Formula & Case & Method & Remark & ΔG(separated reactants → TS1) for Si-O formation with 2 H transfers at 25 °C [kJ/mol] \\
\hline
the aqueous oxidation of the Si-Si bond of SiH2(OH)-Si(GeH3)3 (a cluster model of SiGe) by peracetic acid & 3 further explicit waters, etchant at 1 mol/L, multistep oxidation & r²SCAN-D4/SMD//B3LYP-D4 & this method missed its lab check; in ωB97M-V/SMD it lies below a neighboring minimum, so is no barrier from that side & 53.7 \\